formula & space group & system & theory & result \\
\hline
Cu$_{3}$AgNi & Imm2 & - & r²SCAN & mean density of states in a window of roughly ±0.2 eV centred on E$_{F}$ 0.417 states/eV per atom \\
ordered Si$_{0.5}$Sn$_{0.5}$ & R-3m & [0001] axis strained uniaxially by +0.5% & PBEsol & mean density of states in a window of roughly ±0.2 eV centred on E$_{F}$ 0.265 states/eV per atom; average v$_{F}$ 4.818 10⁵ m/s; strain energy per atom 0.202 meV per atom; uniaxial stress (+ tensile, − compressive) 0.461 GPa \\
V$_{3}$ZrC$_{4}$ & Pm-3m & in the TaV$_{3}$C$_{4}$ lattice & r²SCAN & mean density of states in a window of roughly ±0.2 eV centred on E$_{F}$ 0.511 states/eV per atom \\
MgLa$_{3}$N & P4/mmm & - & PBEsol & mean density of states in a window of roughly ±0.2 eV centred on E$_{F}$ 0.883 states/eV per atom; isotropic shear modulus μ (Hill approximation) 26.52 GPa; Young's modulus (Voigt–Reuss–Hill average) 66.12 GPa; stiffness matrix element C11 80.65 GPa; stiffness matrix element C12 32.06 GPa; stiffness matrix element C13 32.01 GPa \\